Relaxed structures from a DFT study of these cases:
- a 2-atom Ni cluster on Si(111), with one CH3 on each top Si atom
- a single Ni adatom on Si(111), with one CH3 on each top Si atom
- a 3-atom Ni cluster on Si(111), with one CH3 on each top Si atom
- a 4-atom Ni cluster on Si(111), with one CH3 on each top Si atom
- a 5-atom Ni cluster on Si(111), with one CH3 on each top Si atom
- a 6-atom Ni cluster on Si(111), with one CH3 on each top Si atom

They can include metastable forms and reference structures, such as a clean host or a free molecule. Learned potentials proposed many of the starting structures, and made any amorphous part.

A slab (C9H36Ni5Si54), relaxed in r2SCAN+rVV10 with the first 27 atoms held:
104
Lattice="11.531 0 0 -5.7655 9.9861 0 0 0 29.4" pbc="T T F"
H 1.919 1.111 2
H 5.762 1.111 2
H 9.606 1.111 2
H -0.003 4.44 2
H 3.841 4.44 2
H 7.684 4.44 2
H -1.925 7.769 2
H 1.919 7.769 2
H 5.762 7.769 2
Si 1.919 1.111 3.496
Si 5.762 1.111 3.496
Si 9.606 1.111 3.496
Si -0.003 4.44 3.496
Si 3.841 4.44 3.496
Si 7.684 4.44 3.496
Si -1.925 7.769 3.496
Si 1.919 7.769 3.496
Si 5.762 7.769 3.496
Si 3.841 0.002 4.28
Si 7.684 0.002 4.28
Si 11.528 0.002 4.28
Si 1.919 3.33 4.28
Si 5.762 3.33 4.28
Si 9.606 3.33 4.28
Si -0.003 6.659 4.28
Si 3.841 6.659 4.28
Si 7.684 6.659 4.28
Si 7.809 0.064 6.611
Si -1.874 3.283 6.613
Si 5.727 3.264 6.622
Si 1.939 3.37 6.64
Si 7.599 6.456 6.594
Si -0.009 6.714 6.63
Si 3.808 6.694 6.626
Si -5.655 9.949 6.638
Si -1.915 9.892 6.659
Si -1.925 5.506 7.333
Si 7.701 2.265 7.421
Si 5.642 5.472 7.407
Si 1.897 5.595 7.439
Si 3.923 8.911 7.433
Si 0.131 8.991 7.365
Si 0.052 2.233 7.461
Si 3.816 2.242 7.514
Si -3.821 8.583 7.494
Ni 2.004 0.789 7.816
Ni -1.66 7.808 8.162
Ni -3.837 7.093 9.63
Si -1.977 5.715 9.665
Si 5.741 5.724 9.741
Si 0.025 9.162 9.72
Ni 3.763 0.273 9.754
Si 7.673 2.401 9.764
Si -0.043 2.457 9.803
Si 3.853 2.589 9.849
Si 1.903 5.713 9.792
Si 3.801 9.027 9.772
Si -4.043 9.302 9.804
Ni -0.085 6.918 9.967
Si 7.664 4.641 10.545
Si 9.588 1.276 10.56
Si 5.738 1.382 10.631
Si -0.046 4.657 10.638
Si 1.885 7.986 10.643
Si 5.718 7.982 10.62
Si 1.903 1.502 10.701
Si 3.838 4.758 10.694
Si -2.025 8.091 10.655
C 7.68 4.638 12.447
C 5.798 1.312 12.53
C 9.593 1.26 12.466
C -0.048 4.587 12.539
C 5.718 7.926 12.521
C 1.963 7.963 12.545
C 1.899 1.391 12.602
C 3.84 4.698 12.588
C -1.946 7.988 12.557
H 10.242 0.469 12.848
H 8.28 3.81 12.828
H 6.669 4.534 12.845
H 8.098 5.571 12.829
H 6.366 0.446 12.874
H 2.477 0.523 12.927
H 8.591 1.097 12.863
H 4.789 1.238 12.94
H 6.27 2.208 12.937
H 9.96 2.211 12.856
H 0.497 3.717 12.908
H 4.445 3.859 12.937
H -1.069 4.535 12.923
H 0.416 5.486 12.95
H -1.568 7.02 12.888
H 2.504 7.084 12.899
H 6.293 7.073 12.884
H 4.706 7.86 12.925
H -1.282 8.763 12.946
H 2.464 8.849 12.94
H 6.18 8.833 12.918
H 0.884 1.295 12.991
H 2.353 2.28 13.045
H 2.825 4.568 12.966
H 4.251 5.614 13.014
H 0.955 7.922 12.961
H -2.938 8.138 12.988

A slab (C9H36Ni5Si54), relaxed in PBEsol with the first 27 atoms held:
104
Lattice="11.531 0 0 -5.7655 9.9861 0 0 0 29.4" pbc="T T F"
H 1.919 1.111 2
H 5.762 1.111 2
H 9.606 1.111 2
H -0.003 4.44 2
H 3.841 4.44 2
H 7.684 4.44 2
H -1.925 7.769 2
H 1.919 7.769 2
H 5.762 7.769 2
Si 1.919 1.111 3.496
Si 5.762 1.111 3.496
Si 9.606 1.111 3.496
Si -0.003 4.44 3.496
Si 3.841 4.44 3.496
Si 7.684 4.44 3.496
Si -1.925 7.769 3.496
Si 1.919 7.769 3.496
Si 5.762 7.769 3.496
Si 3.841 0.002 4.28
Si 7.684 0.002 4.28
Si 11.528 0.002 4.28
Si 1.919 3.33 4.28
Si 5.762 3.33 4.28
Si 9.606 3.33 4.28
Si -0.003 6.659 4.28
Si 3.841 6.659 4.28
Si 7.684 6.659 4.28
Si 3.828 0.024 6.62
Si 11.494 0.061 6.626
Si -1.889 3.346 6.638
Si 2.031 3.345 6.616
Si 0.01 6.638 6.616
Si 3.864 6.626 6.623
Si -3.86 6.745 6.625
Si 1.876 9.853 6.595
Si 5.887 3.296 6.662
Si -1.958 5.586 7.347
Si 7.836 2.02 7.404
Si 3.926 2.225 7.437
Si 0.085 2.313 7.38
Si 1.935 5.543 7.415
Si 5.796 5.557 7.394
Si -0.07 8.84 7.406
Si 3.823 8.839 7.387
Si -3.88 8.963 7.41
Ni 7.584 4.139 8.248
Ni 10.037 0.953 8.395
Si -1.886 5.537 9.688
Si -0.063 8.835 9.746
Si 7.613 2.013 9.77
Si 3.734 2.142 9.786
Si 0.044 2.181 9.762
Ni 9.504 3.247 9.775
Si 1.891 5.519 9.756
Si 5.619 5.562 9.751
Si -3.889 8.898 9.757
Si 3.82 8.887 9.756
Ni 5.739 3.299 9.921
Ni 7.645 6.54 9.87
Si 1.888 7.757 10.518
Si 5.657 1.021 10.643
Si -0.024 4.412 10.58
Si 3.75 4.38 10.639
Si -1.977 7.763 10.593
Si 5.708 7.774 10.607
Si 1.867 1.06 10.667
Si 9.577 1.076 10.701
Si 7.645 4.378 10.699
C 1.9 7.762 12.424
C 5.71 0.991 12.544
C -0.017 4.432 12.481
C 3.736 4.44 12.539
C -1.925 7.747 12.494
C 5.722 7.776 12.511
C 9.711 1.018 12.595
C 1.917 1.074 12.559
C 7.712 4.354 12.6
H 2.58 6.987 12.811
H 0.894 7.564 12.825
H 2.239 8.737 12.809
H 6.303 0.141 12.915
H 10.322 0.168 12.931
H 2.575 0.274 12.931
H 6.163 1.924 12.913
H 2.297 2.039 12.927
H 0.593 3.601 12.869
H 4.324 3.603 12.948
H -1.04 4.31 12.869
H 2.712 4.384 12.94
H 0.399 5.374 12.872
H 4.192 5.378 12.894
H -1.321 6.898 12.853
H 6.287 6.906 12.879
H -2.94 7.64 12.904
H 4.699 7.729 12.917
H -1.48 8.674 12.89
H 6.207 8.684 12.903
H 0.909 0.917 12.973
H 4.696 0.916 12.967
H 8.701 0.904 13.022
H 10.146 1.952 12.979
H 8.066 3.378 12.965
H 6.707 4.54 13.012
H 8.39 5.136 12.974

A slab (C9H36Ni5Si54), relaxed in rev-vdW-DF2 with the first 27 atoms held:
104
Lattice="11.531 0 0 -5.7655 9.9861 0 0 0 29.4" pbc="T T F"
H 1.919 1.111 2
H 5.762 1.111 2
H 9.606 1.111 2
H -0.003 4.44 2
H 3.841 4.44 2
H 7.684 4.44 2
H -1.925 7.769 2
H 1.919 7.769 2
H 5.762 7.769 2
Si 1.919 1.111 3.496
Si 5.762 1.111 3.496
Si 9.606 1.111 3.496
Si -0.003 4.44 3.496
Si 3.841 4.44 3.496
Si 7.684 4.44 3.496
Si -1.925 7.769 3.496
Si 1.919 7.769 3.496
Si 5.762 7.769 3.496
Si 3.841 0.002 4.28
Si 7.684 0.002 4.28
Si 11.528 0.002 4.28
Si 1.919 3.33 4.28
Si 5.762 3.33 4.28
Si 9.606 3.33 4.28
Si -0.003 6.659 4.28
Si 3.841 6.659 4.28
Si 7.684 6.659 4.28
Si -0.03 0.05 6.638
Si 3.826 0.017 6.633
Si -1.895 3.342 6.643
Si 2.017 3.34 6.629
Si 0.005 6.636 6.629
Si 3.856 6.624 6.636
Si -3.861 6.735 6.637
Si 1.878 9.854 6.606
Si 5.865 3.293 6.672
Si 7.818 2.025 7.418
Si 0.075 2.307 7.409
Si 1.929 5.539 7.442
Si -1.957 5.58 7.382
Si 5.787 5.557 7.421
Si -0.067 8.84 7.433
Si 3.823 8.836 7.417
Si -3.878 8.951 7.441
Si 3.909 2.217 7.461
Ni 7.578 4.132 8.289
Ni 10.069 0.928 8.455
Si -1.863 5.554 9.74
Si 7.625 2.003 9.808
Si 3.743 2.15 9.823
Si 0.057 2.192 9.814
Si 1.899 5.525 9.795
Si 5.62 5.578 9.794
Si -0.054 8.843 9.784
Si -3.886 8.906 9.802
Si 3.825 8.883 9.808
Ni 9.505 3.258 9.866
Ni 5.76 3.312 9.997
Ni 7.66 6.545 9.972
Si -0.005 4.422 10.641
Si 1.891 7.759 10.567
Si 5.667 1.022 10.692
Si 1.88 1.067 10.716
Si 3.753 4.39 10.687
Si -1.959 7.779 10.653
Si 5.709 7.783 10.671
Si 9.582 1.071 10.764
Si 7.658 4.385 10.782
C 1.901 7.76 12.483
C 5.715 0.998 12.603
C 1.925 1.078 12.618
C -0.003 4.435 12.552
C 3.745 4.44 12.598
C -1.914 7.758 12.564
C 5.724 7.777 12.584
C 9.695 1.022 12.67
C 7.696 4.357 12.696
H 0.591 3.594 12.94
H -1.027 4.326 12.936
H -1.328 6.899 12.922
H 6.277 6.899 12.95
H 2.573 6.98 12.87
H 0.896 7.57 12.884
H 2.247 8.728 12.871
H 6.295 0.145 12.982
H 10.292 0.172 13.023
H 2.567 0.269 12.994
H 0.916 0.936 13.029
H 4.702 0.939 13.025
H 6.178 1.925 12.971
H 2.318 2.034 12.991
H 4.322 3.595 13.001
H 2.725 4.395 13.006
H 0.424 5.366 12.951
H 4.214 5.368 12.957
H -2.932 7.663 12.968
H 4.705 7.742 12.993
H -1.459 8.672 12.97
H 6.222 8.674 12.98
H 8.68 0.924 13.084
H 10.134 1.954 13.053
H 8.031 3.377 13.065
H 6.688 4.551 13.091
H 8.377 5.128 13.085

A slab (C9H36Ni5Si54), relaxed in PBEsol with the first 27 atoms held:
104
Lattice="11.531 0 0 -5.7655 9.9861 0 0 0 29.4" pbc="T T F"
H 1.919 1.111 2
H 5.762 1.111 2
H 9.606 1.111 2
H -0.003 4.44 2
H 3.841 4.44 2
H 7.684 4.44 2
H -1.925 7.769 2
H 1.919 7.769 2
H 5.762 7.769 2
Si 1.919 1.111 3.496
Si 5.762 1.111 3.496
Si 9.606 1.111 3.496
Si -0.003 4.44 3.496
Si 3.841 4.44 3.496
Si 7.684 4.44 3.496
Si -1.925 7.769 3.496
Si 1.919 7.769 3.496
Si 5.762 7.769 3.496
Si 3.841 0.002 4.28
Si 7.684 0.002 4.28
Si 11.528 0.002 4.28
Si 1.919 3.33 4.28
Si 5.762 3.33 4.28
Si 9.606 3.33 4.28
Si -0.003 6.659 4.28
Si 3.841 6.659 4.28
Si 7.684 6.659 4.28
Si 7.825 0.063 6.603
Si 5.717 3.24 6.622
Si -1.866 3.253 6.605
Si 1.957 3.345 6.644
Si 7.586 6.425 6.59
Si -0.01 6.699 6.628
Si 3.802 6.691 6.622
Si -5.652 9.94 6.626
Si -1.911 9.859 6.658
Si -1.932 5.47 7.31
Si 7.701 2.26 7.42
Si 5.624 5.45 7.396
Si 1.897 5.58 7.431
Si 3.933 8.908 7.431
Si 0.15 8.988 7.358
Si 0.063 2.224 7.467
Si -3.839 8.567 7.478
Si 3.826 2.222 7.567
Ni 2.003 0.801 7.75
Ni -1.677 7.77 8.053
Ni -3.853 7.201 9.53
Si -1.999 5.768 9.623
Ni 3.77 0.404 9.659
Si 5.768 5.774 9.714
Si 0.018 9.243 9.69
Si 7.684 2.428 9.761
Si -0.046 2.506 9.799
Si 1.882 5.759 9.775
Si 3.797 9.057 9.765
Si -4.064 9.429 9.76
Si 3.865 2.71 9.876
Ni -0.1 6.987 9.899
Si 7.668 4.675 10.526
Si 9.598 1.304 10.556
Si 5.728 1.459 10.635
Si -0.064 4.721 10.615
Si 1.858 8.041 10.626
Si 5.746 8.054 10.593
Si -2.044 8.192 10.565
Si 1.921 1.609 10.714
Si 3.843 4.883 10.703
C 7.69 4.69 12.428
C 5.799 1.346 12.531
C 9.601 1.285 12.462
C -0.067 4.645 12.515
C 1.947 7.998 12.527
C 5.754 7.976 12.493
C -1.961 8.075 12.466
C 1.916 1.461 12.613
C 3.851 4.805 12.597
H 10.283 0.509 12.847
H 8.332 3.882 12.816
H 6.674 4.544 12.831
H 8.072 5.653 12.802
H -1.642 7.071 12.791
H 6.366 7.132 12.85
H 6.409 0.489 12.859
H 2.53 0.6 12.925
H 8.594 1.086 12.861
H 4.786 1.228 12.946
H 9.935 2.26 12.853
H 0.517 3.782 12.875
H 4.485 3.969 12.935
H -1.094 4.552 12.903
H 0.371 5.566 12.934
H 2.522 7.121 12.869
H 4.734 7.869 12.896
H -2.952 8.29 12.902
H -1.238 8.81 12.857
H 2.43 8.905 12.926
H 6.185 8.906 12.9
H 0.893 1.321 12.998
H 6.242 2.264 12.95
H 2.829 4.641 12.975
H 4.242 5.734 13.036
H 0.932 7.925 12.951
H 2.34 2.368 13.074

A slab (C9H36Ni5Si54), relaxed in rev-vdW-DF2 with the first 27 atoms held:
104
Lattice="11.531 0 0 -5.7655 9.9861 0 0 0 29.4" pbc="T T F"
H 1.919 1.111 2
H 5.762 1.111 2
H 9.606 1.111 2
H -0.003 4.44 2
H 3.841 4.44 2
H 7.684 4.44 2
H -1.925 7.769 2
H 1.919 7.769 2
H 5.762 7.769 2
Si 1.919 1.111 3.496
Si 5.762 1.111 3.496
Si 9.606 1.111 3.496
Si -0.003 4.44 3.496
Si 3.841 4.44 3.496
Si 7.684 4.44 3.496
Si -1.925 7.769 3.496
Si 1.919 7.769 3.496
Si 5.762 7.769 3.496
Si 3.841 0.002 4.28
Si 7.684 0.002 4.28
Si 11.528 0.002 4.28
Si 1.919 3.33 4.28
Si 5.762 3.33 4.28
Si 9.606 3.33 4.28
Si -0.003 6.659 4.28
Si 3.841 6.659 4.28
Si 7.684 6.659 4.28
Si 7.823 0.069 6.616
Si -1.869 3.272 6.622
Si 5.722 3.254 6.631
Si 1.935 3.387 6.646
Si 7.59 6.428 6.597
Si -0.016 6.725 6.64
Si 3.804 6.696 6.634
Si -5.648 9.938 6.645
Si -1.916 9.892 6.666
Si 7.7 2.266 7.442
Si -1.925 5.493 7.352
Si 5.627 5.46 7.426
Si 0.142 9.009 7.381
Si 0.062 2.231 7.484
Si 3.803 2.251 7.534
Si 1.889 5.608 7.457
Si -3.83 8.548 7.519
Si 3.93 8.91 7.455
Ni 1.999 0.769 7.843
Ni -1.67 7.831 8.17
Si -1.992 5.696 9.69
Ni -3.847 7.104 9.659
Si 0.037 9.179 9.746
Ni 3.754 0.265 9.79
Si 7.67 2.397 9.795
Si -0.046 2.457 9.835
Si 1.894 5.714 9.819
Si 5.734 5.721 9.768
Si 3.794 9.027 9.803
Si -4.08 9.329 9.84
Si 3.847 2.604 9.878
Ni -0.109 6.927 10.008
Si 9.585 1.274 10.596
Si 7.652 4.631 10.584
Si 5.731 1.395 10.671
Si -0.053 4.653 10.678
Si 3.829 4.77 10.734
Si 1.881 7.987 10.683
Si 5.705 7.985 10.666
Si -2.039 8.098 10.706
Si 1.9 1.525 10.758
C 9.589 1.263 12.511
C 7.671 4.64 12.496
C 5.789 1.319 12.579
C -0.052 4.59 12.589
C 3.832 4.702 12.638
C 5.71 7.93 12.576
C -1.958 7.996 12.617
C 1.953 7.961 12.594
C 1.899 1.397 12.667
H 6.378 0.456 12.923
H 10.261 0.485 12.9
H 8.582 1.075 12.91
H 9.932 2.231 12.902
H 8.294 3.822 12.884
H 6.657 4.516 12.899
H 8.074 5.591 12.873
H 6.307 7.082 12.941
H 2.494 0.529 12.987
H 4.774 1.223 12.991
H 6.248 2.229 12.993
H 0.514 3.725 12.963
H 4.455 3.865 12.986
H -1.078 4.519 12.976
H 2.811 4.551 13.016
H 0.399 5.505 13.001
H -1.589 7.016 12.953
H 2.51 7.085 12.953
H 4.693 7.842 12.984
H 0.936 7.904 13.008
H -2.958 8.156 13.049
H -1.283 8.771 13.008
H 2.441 8.862 12.994
H 6.158 8.853 12.974
H 0.877 1.28 13.054
H 2.341 2.296 13.119
H 4.229 5.629 13.072

A slab (C9H36Ni6Si54), relaxed in r2SCAN+rVV10 with the first 27 atoms held:
105
Lattice="11.531 0 0 -5.7655 9.9861 0 0 0 29.4" pbc="T T F"
H 1.919 1.111 2
H 5.762 1.111 2
H 9.606 1.111 2
H -0.003 4.44 2
H 3.841 4.44 2
H 7.684 4.44 2
H -1.925 7.769 2
H 1.919 7.769 2
H 5.762 7.769 2
Si 1.919 1.111 3.496
Si 5.762 1.111 3.496
Si 9.606 1.111 3.496
Si -0.003 4.44 3.496
Si 3.841 4.44 3.496
Si 7.684 4.44 3.496
Si -1.925 7.769 3.496
Si 1.919 7.769 3.496
Si 5.762 7.769 3.496
Si 3.841 0.002 4.28
Si 7.684 0.002 4.28
Si 11.528 0.002 4.28
Si 1.919 3.33 4.28
Si 5.762 3.33 4.28
Si 9.606 3.33 4.28
Si -0.003 6.659 4.28
Si 3.841 6.659 4.28
Si 7.684 6.659 4.28
Si 0.004 0.032 6.595
Si 3.982 0.084 6.582
Si 1.872 3.333 6.633
Si 9.561 3.305 6.646
Si -0.025 6.619 6.631
Si -3.818 6.653 6.595
Si 5.732 3.365 6.663
Si 3.819 6.646 6.691
Si 1.934 9.945 6.659
Si -3.712 8.958 7.109
Si -0.038 2.212 7.441
Si 7.626 2.186 7.435
Si 3.792 2.261 7.438
Si -1.95 5.524 7.436
Si 0.011 8.82 7.432
Si 1.871 5.524 7.485
Si 5.79 5.594 7.49
Si 3.894 8.878 7.49
Ni 5.156 7.417 8.834
Si -4.42 8.541 9.207
Si -0.231 2.008 9.796
Si 3.532 2.027 9.773
Si 7.432 2.072 9.778
Si 1.525 5.324 9.839
Si -2.215 5.452 9.789
Si -0.297 8.717 9.768
Si 5.357 5.265 9.889
Si 3.408 8.681 9.894
Ni -2.396 9.69 9.966
Ni 3.432 6.433 10.236
Ni 7.237 6.447 10.175
Ni 5.382 9.706 10.198
Si 5.483 0.946 10.579
Si -0.381 4.22 10.647
Si 9.291 0.967 10.73
Si 7.394 4.238 10.729
Si 3.443 4.154 10.784
Si 1.477 7.571 10.793
Si 1.595 0.884 10.902
Si -2.281 7.572 10.889
Si 5.377 7.53 11.284
Ni -4.211 8.65 11.286
C 5.534 0.977 12.48
C -0.32 4.258 12.541
C 9.244 1.033 12.631
C 7.468 4.148 12.627
C 3.547 4.066 12.679
C 1.401 7.705 12.684
C 1.656 1.276 12.782
C -2.013 7.41 12.784
H 4.859 0.217 12.879
H 6.538 0.778 12.856
H 5.216 1.946 12.864
H 0.712 4.227 12.89
H -0.778 5.169 12.924
H 8.699 0.166 13.01
H 10.263 0.975 13.019
H 8.767 1.93 13.022
H 1.325 2.278 13.046
H 6.939 3.28 13.023
H -0.845 3.401 12.966
H 8.501 4.104 12.975
H 4.554 4.349 12.99
H 7.017 5.051 13.04
H 0.717 8.488 13.008
H 3.329 3.079 13.076
H 2.854 4.779 13.132
H -2.549 6.529 13.137
H 1.091 6.76 13.136
C 4.849 7.246 13.107
H -0.975 7.343 13.099
H 2.392 7.941 13.066
H 2.672 1.128 13.154
H 1.008 0.564 13.3
H 4.004 6.591 13.29
H -2.453 8.282 13.282
H 4.636 8.232 13.53
H 5.721 6.848 13.636

A slab (C9H36Ni6Si54), relaxed in r2SCAN+rVV10 with the first 27 atoms held:
105
Lattice="11.531 0 0 -5.7655 9.9861 0 0 0 29.4" pbc="T T F"
H 1.919 1.111 2
H 5.762 1.111 2
H 9.606 1.111 2
H -0.003 4.44 2
H 3.841 4.44 2
H 7.684 4.44 2
H -1.925 7.769 2
H 1.919 7.769 2
H 5.762 7.769 2
Si 1.919 1.111 3.496
Si 5.762 1.111 3.496
Si 9.606 1.111 3.496
Si -0.003 4.44 3.496
Si 3.841 4.44 3.496
Si 7.684 4.44 3.496
Si -1.925 7.769 3.496
Si 1.919 7.769 3.496
Si 5.762 7.769 3.496
Si 3.841 0.002 4.28
Si 7.684 0.002 4.28
Si 11.528 0.002 4.28
Si 1.919 3.33 4.28
Si 5.762 3.33 4.28
Si 9.606 3.33 4.28
Si -0.003 6.659 4.28
Si 3.841 6.659 4.28
Si 7.684 6.659 4.28
Si 7.756 0.046 6.619
Si -1.897 3.286 6.619
Si 5.723 3.275 6.627
Si 1.92 3.391 6.629
Si 7.631 6.454 6.589
Si -0.019 6.709 6.64
Si 3.816 6.684 6.623
Si -1.94 9.943 6.648
Si -5.693 9.956 6.651
Si 7.688 2.25 7.415
Si -1.91 5.508 7.383
Si 5.667 5.484 7.414
Si 1.901 5.603 7.449
Si -3.799 8.619 7.351
Si 3.882 8.898 7.421
Si 0.068 8.961 7.387
Si 3.782 2.241 7.474
Si 0.043 2.256 7.453
Ni 1.897 0.766 8.007
Ni -1.74 7.86 8.36
Si -1.91 5.617 9.741
Si 7.691 2.353 9.752
Si -0.011 2.477 9.804
Si 3.832 2.485 9.826
Si 1.973 5.676 9.81
Si 5.76 5.667 9.755
Si 3.818 8.973 9.763
Si -3.834 9.054 9.75
Si 0.078 9.102 9.766
Ni 0.048 0.209 9.887
Ni 3.827 0.17 9.905
Ni -3.783 6.869 9.92
Ni -0.022 6.852 9.986
Si 5.765 1.346 10.641
Si 9.589 1.263 10.602
Si 7.686 4.556 10.602
Si 1.921 1.37 10.717
Si 0.039 4.624 10.711
Si 3.883 4.656 10.687
Si 1.939 7.938 10.685
Si 5.755 7.918 10.65
Si -1.91 7.961 10.797
C 5.817 1.295 12.541
C 9.563 1.256 12.508
C 7.694 4.518 12.505
C 1.931 1.307 12.623
C 0.028 4.53 12.605
C 3.87 4.614 12.579
C 2.008 7.937 12.582
C 5.726 7.872 12.552
C -1.865 7.912 12.698
H 6.379 0.425 12.886
H 10.14 0.412 12.89
H 4.804 1.22 12.942
H 8.548 1.188 12.901
H 10.016 2.169 12.9
H 8.257 3.664 12.885
H 4.487 3.792 12.945
H 2.854 4.468 12.95
H 6.679 4.46 12.901
H 8.15 5.431 12.89
H 6.21 6.967 12.925
H 2.574 7.08 12.948
H 4.711 7.913 12.948
H 6.275 8.732 12.943
H 2.413 0.39 12.965
H 0.913 1.328 13.017
H 2.484 2.152 13.04
H 6.289 2.188 12.955
H 0.579 3.659 12.964
H -0.996 4.464 12.977
H 0.483 5.428 13.027
H 4.258 5.544 12.995
H 0.997 7.869 12.987
H 2.475 8.845 12.968
H -1.473 6.957 13.052
H -2.872 8.041 13.1
H -1.231 8.712 13.087

A slab (C9H36Ni6Si54), relaxed in r2SCAN+rVV10 with the first 27 atoms held:
105
Lattice="11.531 0 0 -5.7655 9.9861 0 0 0 29.4" pbc="T T F"
H 1.919 1.111 2
H 5.762 1.111 2
H 9.606 1.111 2
H -0.003 4.44 2
H 3.841 4.44 2
H 7.684 4.44 2
H -1.925 7.769 2
H 1.919 7.769 2
H 5.762 7.769 2
Si 1.919 1.111 3.496
Si 5.762 1.111 3.496
Si 9.606 1.111 3.496
Si -0.003 4.44 3.496
Si 3.841 4.44 3.496
Si 7.684 4.44 3.496
Si -1.925 7.769 3.496
Si 1.919 7.769 3.496
Si 5.762 7.769 3.496
Si 3.841 0.002 4.28
Si 7.684 0.002 4.28
Si 11.528 0.002 4.28
Si 1.919 3.33 4.28
Si 5.762 3.33 4.28
Si 9.606 3.33 4.28
Si -0.003 6.659 4.28
Si 3.841 6.659 4.28
Si 7.684 6.659 4.28
Si 3.869 0.05 6.619
Si 7.616 0.045 6.618
Si 1.864 3.297 6.627
Si 9.6 3.297 6.623
Si 5.752 3.414 6.649
Si -3.644 6.714 6.59
Si 0.064 6.653 6.627
Si 3.879 6.667 6.644
Si 5.73 9.944 6.644
Si 5.954 5.725 7.345
Si -0.04 2.175 7.45
Si 7.649 2.251 7.42
Si -1.82 5.499 7.415
Si -3.805 8.911 7.382
Si -0.024 8.869 7.414
Si 3.732 8.892 7.392
Si 3.789 2.246 7.45
Si 1.929 5.487 7.466
Ni 4.153 4.595 8.021
Ni 5.653 7.94 8.334
Si 5.62 5.489 9.745
Si -3.894 8.87 9.746
Si 3.631 2.103 9.801
Si -0.122 2.222 9.809
Si 7.618 2.163 9.762
Si 1.712 5.436 9.82
Si -2.012 5.488 9.758
Si -0.114 8.829 9.752
Si 3.62 8.86 9.768
Ni 5.567 3.284 9.889
Ni 3.724 6.585 9.908
Ni 7.491 6.623 9.931
Ni 5.617 9.897 9.983
Si 5.642 1.032 10.602
Si -2.005 7.704 10.604
Si 1.734 7.687 10.642
Si 1.762 1.054 10.713
Si 9.474 1.082 10.682
Si 3.622 4.338 10.711
Si -0.185 4.385 10.685
Si 7.563 4.365 10.652
Si 5.603 7.707 10.79
C 5.678 1.002 12.508
C -1.978 7.739 12.505
C 1.745 7.727 12.544
C 1.848 1.093 12.608
C 9.436 1.124 12.579
C -0.144 4.385 12.578
C 3.677 4.36 12.616
C 7.624 4.365 12.554
C 5.618 7.762 12.692
H 5.118 0.152 12.902
H 6.7 0.935 12.883
H 5.236 1.918 12.905
H 0.879 4.256 12.935
H 8.65 4.402 12.925
H 7.098 5.24 12.939
H -2.556 6.904 12.903
H -0.962 7.677 12.897
H 2.771 7.665 12.91
H 1.295 8.643 12.929
H -2.428 8.663 12.874
H 1.282 0.257 13.023
H 8.889 0.261 12.965
H 2.878 1.025 12.962
H 10.454 1.075 12.972
H 1.414 2.017 12.994
H 8.959 2.028 12.958
H 3.244 3.447 13.03
H 7.143 3.472 12.958
H -0.75 3.572 12.979
H 4.711 4.426 12.961
H 3.129 5.218 13.01
H -0.529 5.327 12.971
H 1.194 6.879 12.955
H 5.241 6.819 13.095
H 6.637 7.908 13.056
H 4.994 8.574 13.069

A slab (C9H36Ni6Si54), relaxed in r2SCAN+rVV10 with the first 27 atoms held:
105
Lattice="11.531 0 0 -5.7655 9.9861 0 0 0 29.4" pbc="T T F"
H 1.919 1.111 2
H 5.762 1.111 2
H 9.606 1.111 2
H -0.003 4.44 2
H 3.841 4.44 2
H 7.684 4.44 2
H -1.925 7.769 2
H 1.919 7.769 2
H 5.762 7.769 2
Si 1.919 1.111 3.496
Si 5.762 1.111 3.496
Si 9.606 1.111 3.496
Si -0.003 4.44 3.496
Si 3.841 4.44 3.496
Si 7.684 4.44 3.496
Si -1.925 7.769 3.496
Si 1.919 7.769 3.496
Si 5.762 7.769 3.496
Si 3.841 0.002 4.28
Si 7.684 0.002 4.28
Si 11.528 0.002 4.28
Si 1.919 3.33 4.28
Si 5.762 3.33 4.28
Si 9.606 3.33 4.28
Si -0.003 6.659 4.28
Si 3.841 6.659 4.28
Si 7.684 6.659 4.28
Si 0.005 0.009 6.641
Si 1.949 3.303 6.629
Si 5.764 3.308 6.629
Si -1.921 3.37 6.635
Si 3.863 6.622 6.621
Si -3.831 6.692 6.635
Si 0.06 6.654 6.618
Si 1.923 9.934 6.634
Si -1.918 9.967 6.624
Si 3.853 2.187 7.426
Si 7.697 2.181 7.364
Si 0.008 2.261 7.424
Si 1.955 5.516 7.414
Si 5.806 5.527 7.41
Si -1.889 5.608 7.386
Si 3.849 8.819 7.399
Si -3.846 8.903 7.434
Si -0.008 8.853 7.408
Ni 8.044 4.221 8.434
Ni 10.287 0.702 8.622
Si 3.888 2.149 9.781
Si 0.163 2.151 9.817
Si 7.777 2.185 9.8
Si -1.744 5.513 9.763
Si 1.985 5.496 9.756
Si 5.76 5.53 9.774
Si 3.971 8.725 9.786
Si 0.009 8.804 9.752
Si -3.792 8.887 9.795
Ni -3.75 6.526 9.922
Ni 2.049 9.963 9.94
Ni -1.838 3.256 10.127
Ni 5.888 3.3 10.082
Si 3.859 4.392 10.644
Si 1.957 7.689 10.597
Si 5.815 1.024 10.678
Si 2.032 1.067 10.69
Si 0.14 4.39 10.679
Si -1.868 7.738 10.656
Si 5.871 7.728 10.698
Si 9.686 1.039 10.803
Si 7.766 4.422 10.852
C 3.834 4.417 12.547
C 1.98 7.668 12.501
C 5.791 1.001 12.581
C 2.058 1.056 12.585
C 0.164 4.44 12.582
C 5.845 7.7 12.594
C -1.805 7.771 12.554
C 9.861 0.908 12.688
C 7.794 4.439 12.755
H 3.269 3.569 12.939
H 4.854 4.339 12.928
H -0.328 5.345 12.945
H 3.387 5.334 12.935
H 1.413 6.831 12.91
H 3.007 7.592 12.865
H -0.778 7.695 12.915
H 1.559 8.596 12.893
H -2.237 8.693 12.947
H 5.34 0.092 12.982
H 1.477 0.217 12.971
H 10.901 0.949 13.01
H 3.079 0.965 12.959
H 6.817 1.059 12.952
H 5.246 1.863 12.97
H 1.63 1.979 12.979
H -0.387 3.583 12.975
H 1.177 4.419 12.984
H -2.376 6.934 12.959
H 5.249 6.86 12.957
H 6.86 7.581 12.976
H 5.425 8.618 13.005
H 9.343 1.766 13.124
H 7.474 3.467 13.135
H 8.8 4.642 13.127
H 7.117 5.201 13.146
H 3.633 9.984 13.07
